Computed values

Calculations on antipolar orthorhombic (Pbca) HfO2 with Pr on 6.25% of the cation sites and compensating vacancies on 1.56% of the O sites (stress-free, one quasi-random Hf30Pr2O63 cell) with HSE06 on r2SCAN+rVV10 geometries (remark: not checked against measurements) yield an energy relative to the polar Pca21 phase of -8.7 meV per formula unit.